According to DFT-PBEsol, monoclinic Y₂Ga₂Se (space group C2/m) has a N(E) within ~0.4 eV of E_F of 0.242 states/eV per atom.
At the optB88-vdW level, a neutral Se monovacancy (site 1 of 4) in trigonal SnPt₃Se₈ (space group P3̄m1) (36-atom cell) shows a N(E) within ~0.4 eV of E_F of 0.230 states/eV per atom.